Simulation summary

[PBEsol] RuNi3 (space group Pmmn), (001)-oriented surface, 8.6 Å film: DOS within ~0.2 eV of EF = 2.083 states/eV per atom
[LDA] TaMoCN (space group P-6m2): DOS within ~0.2 eV of EF = 0.483 states/eV per atom, average Fermi velocity = 4.956 10⁵ m/s
[LDA] Ga2NAs (space group P3m1): DOS within ~0.2 eV of EF = 0.138 states/eV per atom
[revPBE] TiC, (001) film, about 11 Å thick: DOS within ~0.2 eV of EF = 0.157 states/eV per atom
[LDA] cobalt monoboride (CoB) (space group Pnma), (001)-oriented surface, 5.8 Å film: DOS within ~0.2 eV of EF = 0.884 states/eV per atom
[WC] simple cubic Ge (space group Pm-3m), (111) surface, 9.2 Å film: DOS within ~0.2 eV of EF = 0.693 states/eV per atom
[SCAN] HfSnSe2Te2 (space group Pm), two-dimensional crystal, 2 layers: DOS within ~0.2 eV of EF = 0.237 states/eV per atom
[MS2] VSSe (space group P63mc), two-dimensional crystal, 2 layers: DOS within ~0.2 eV of EF = 0.779 states/eV per atom
[PBEsol] FeB-type HfSi (space group Pnma): DOS within ~0.2 eV of EF = 0.227 states/eV per atom
[PBEsol] L12 MnNi3 (space group Pm-3m): DOS within ~0.2 eV of EF = 1.121 states/eV per atom, average Fermi velocity = 2.225 10⁵ m/s, spin polarization around the Fermi energy = 12.18 %, largest atomic spin magnetic moment = 2.963 Bohr magnetons; vs measured: ordered moment 3.18 μB (for Mn, ordered alloy, average Mn moment)
[r²SCAN] IrCoCdSi (space group P4mm): DOS within ~0.2 eV of EF = 0.299 states/eV per atom, average Fermi velocity = 6.663 10⁵ m/s, spin polarization around the Fermi energy = -13.98 %, largest atomic spin magnetic moment = 0.869 Bohr magnetons
[PBE] fcc iron (space group Fm-3m), (001)-oriented surface, 3.5 Å film (remark: not the ground state): DOS within ~0.2 eV of EF = 0.932 states/eV per atom, spin polarization around the Fermi energy = -45.64 %, largest atomic spin magnetic moment = 2.723 Bohr magnetons
[PBE] ZrTiSi2 (space group P21/m): DOS within ~0.2 eV of EF = 0.291 states/eV per atom
[LDA] TiAlN2 (space group P3m1), (11-20)-oriented surface, 9.5 Å film: DOS within ~0.2 eV of EF = 0.427 states/eV per atom
[PBEsol] Mg4Ni3 (space group C2/m): DOS within ~0.2 eV of EF = 0.626 states/eV per atom
[AM05] NiCuAl (space group Cm), (010) surface, 4.1 Å film: DOS within ~0.2 eV of EF = 0.834 states/eV per atom
[LDA] Pt2Mo-type VNi2: DOS within ~0.2 eV of EF = 0.803 states/eV per atom, average Fermi velocity = 3.702 10⁵ m/s
[LDA] Hf3ZrN4 (space group C2/m), (010)-oriented surface, 6.4 Å film: DOS within ~0.2 eV of EF = 0.481 states/eV per atom
[WC] TiAl2 (space group Cmmm), (010) surface, 6.1 Å film (remark: doubtful: the k-mesh, or the interpolation on it, may be too coarse): DOS within ~0.2 eV of EF = 0.433 states/eV per atom
[PBEsol] Li3Ga2 (space group R-3m), (0001)-oriented surface, 4.6 Å film: DOS within ~0.2 eV of EF = 0.523 states/eV per atom
[PBEsol] HfMoN2 (space group P-6m2), (11-20) surface, 7.2 Å film (remark: doubtful): DOS within ~0.2 eV of EF = 0.316 states/eV per atom
[RPBE] Ta2AsP (space group Imm2): DOS within ~0.2 eV of EF = 0.137 states/eV per atom
[WC] CoPt, slab cut parallel to the (110) plane, about 11 Å thick, with Al for the outermost Pt: DOS within ~0.2 eV of EF = 1.308 states/eV per atom, largest atomic spin magnetic moment = 1.736 Bohr magnetons
[PBE] In2AuSb3 (space group Imm2): DOS within ~0.2 eV of EF = 0.440 states/eV per atom